Calculations on the (100) surface of MgYAl4 (space group Immm) (6.7 Å film) with HSE (remark: doubtful: it includes the strain energy of another functional's geometry) yield a surface formation energy of 1.1 J/m2. Calculations on monoclinic TiSi3C4 (space group Cm, #8) with GGA-PBEsol (remark: without LO-TO splitting) yield a highest-frequency Γ mode without LO–TO splitting of 809 cm-1. With optPBE-vdW, we obtain for a neutral native rubidium interstitial in rhombohedral RbHS (space group R3m, #160) (36-atom cell) (remark: doubtful: the moment doesn't fit the electron count, so bands are partly filled on this k-mesh) a calculated widest DOS gap near the Fermi level EF of 2.802 eV and a calculated highest occupied to lowest unoccupied eigenvalue gap of 0.000 eV. Calculations on monoclinic CaOCl (space group C2/m, #12) with DFT-LDA (remark: doubtful) yield an electron effective mass of 1.36 m_0. With GGA-PBEsol, we obtain for Ir2Pt2Cu3 (space group P-1) an electronic DOS in a window of about ±0.4 eV centered on the Fermi energy of 0.890 states/eV per atom. Calculations on indium incorporated on the magnesium sublattice in tetragonal Mg2TaPd9 (space group P4/mmm, #123) (1 in 8) with r²SCAN+SOC yield an electronic DOS in a window of about ±0.4 eV centered on the Fermi energy of 0.621 states/eV per atom. Calculations on silver incorporated on the copper sublattice in monoclinic Cu2Ga2STe3 (space group C2, #5) (1 in 8) with PET-OMat-S+D3(BJ) (machine-learned potential) yield a ΔE_sub of 0.2 eV. Calculations on Na3LiH12Si8O24 (space group P1) with r²SCAN+D3(BJ) yield an electron effective mass of 0.50 m_0.